[RPBE on r2SCAN geometries] ZrSi2 (zirconium disilicide) (space group Cmcm), substitutional Ni impurity at the Si site, most stable of the symmetry-inequivalent sites (remark: not checked against measurements): Ni impurity formation energy, referenced to bulk Ni and bulk Si = -0.13 eV
[r²SCAN] interstitially incorporated Mg in amorphous Y2O3, total cell charge 0, mean over cells of the lowest-energy site (remark: not checked against measurements; a learned potential made the glass; charge or spin leaves the guest in some cells): insertion energy relative to bulk Mg = 0.38 eV, solution energy relative to an isolated Mg atom = -1.33 eV
[HSE06 on r2SCAN geometries] extra Sn atom in organosilicate glass (SiCOH) with one methyl group to each Si, charge +1, Fermi level at the gap centre, ⟨lowest-energy site⟩ averaged over the simulation cells (remark: not checked against measurements; the glass is a bond-switching model): solution energy relative to an isolated Sn atom = -0.30 eV
[r²SCAN] TaN (tantalum mononitride) (space group P-62m), Be interstitial defect (remark: not checked against measurements; may not be converged with the cell's size): heat of solution of Be from bulk beryllium = 4.89 eV
[optB86b-vdW on r2SCAN geometries] TiB2 (titanium diboride) (space group P6/mmm), substitutional Zr impurity at the Ti site, rich limits from the elemental reference phases or the onset of spontaneous vacancy formation, neglecting secondary compound phases (remark: not checked against measurements; may not be converged with the cell's size): dissolution energy of Zr from bulk Zr (Ti-rich) = 0.68 eV, dissolution energy of Zr from bulk Zr (B-rich) = -2.61 eV
[r2SCAN+rVV10 on r2SCAN geometries] a-SiO2 of ordinary density, built by bond switching, containing one interstitial Co atom, charge +3, Fermi level at the gap centre, ⟨lowest-energy site⟩ averaged over the simulation cells (remark: not checked against measurements; the glass is a bond-switching model; charge or spin leaves the guest in some cells): insertion energy relative to bulk Co = 8.39 eV, solution energy relative to an isolated Co atom = 3.50 eV
[PBEsol on r2SCAN geometries] TiSi2 (titanium disilicide) (space group Cmcm), Os interstitial defect (remark: not checked against measurements): heat of solution of Os from bulk osmium = 1.94 eV
[optB86b-vdW on r2SCAN geometries] Ag (elemental silver) (space group Fm-3m), substitutional La (remark: not checked against measurements): heat of solution of La from bulk lanthanum = -0.17 eV